First-principles data

Within r2SCAN, NaAgO (I4/mmm) is found to have an enthalpy of formation of -0.90 eV atom⁻¹. MgNi₄Sc (F-43m) was studied in r2SCAN, where its enthalpy of formation equals -0.38 eV atom⁻¹. B₃TaW (Cmcm) was studied in PBE, where its enthalpy of formation equals -0.55 eV atom⁻¹. As₄KNa₃SnSr₂ (P6₃cm) was studied in r2SCAN+rVV10, where its enthalpy of formation equals -0.83 eV atom⁻¹.